DFT results

Sr2MgSn3 in Cm
functional: PET-OMat-S (machine-learned potential)
B_0: 34 GPa